First-principles data

GGA-PBE predicts that scandium tantalate (ScTaO4) (No. 65) has a harmonic mean of the directional hole effective masses of 2.114 m_e. LDA gives BiIn2GaO6 (R3) a harmonic mean of the directional hole effective masses of 1.942 m_e. r²SCAN predicts that natrite (sodium carbonate) (remark: doubtful) has a harmonic mean of the directional hole effective masses of 2.983 m_e. GGA-PBEsol predicts that a freestanding sheet of ordered W0.5Mo0.5S2 (+1% uniaxial strain in its plane, at right angles to a shortest lattice vector) has a harmonic mean of the directional hole effective masses of 0.481 m_e, an E(ε) − E(0) of 1.007 meV atom⁻¹ and an in-plane uniaxial stress (+ tensile, − compressive) of 1.299 N/m. GGA-PBEsol gives θ-alumina a harmonic mean of the directional hole effective masses of 4.205 m_e and a highest Γ-point phonon frequency of the simulation cell of 815.9 cm⁻¹. GGA-PBE predicts that ScH2F (No. 123) has a harmonic mean of the directional hole effective masses of 0.669 m_e, an arithmetic mean of the Voigt and Reuss shear moduli of 26.79 GPa, an E_Hill of 69.19 GPa, an elastic modulus C11 of 114.6 GPa and an elastic modulus C12 of 4.23 GPa. GGA-PBEsol gives BaPO2I (No. 63) a harmonic mean of the directional hole effective masses of 2.991 m_e. GLLB-SC predicts that ordered Ga0.5Al0.5P (No. 156) (-0.5% uniaxial strain along [0001]) has a harmonic mean of the directional hole effective masses of 0.377 m_e.